Calculated properties

Q: What does HSE give for C at an interstitial site in zinc-blende indium antimonide?
A: The shortest C–Sb separation, defect charge 0 is 2.17 Å.